Simulation summary

[HSE06] BPO4 in F-43m, no. 216: formation enthalpy = -2.31 eV/atom
[r2SCAN+rVV10] SbSe2 in C2/m, no spin: formation enthalpy = -0.22 eV/atom
[r2SCAN] VCrCoCaSe6 in Cm, no. 8: formation enthalpy = -0.96 eV/atom
[r2SCAN+rVV10] RhSbTeO6 in P-31c: formation enthalpy = -1.17 eV/atom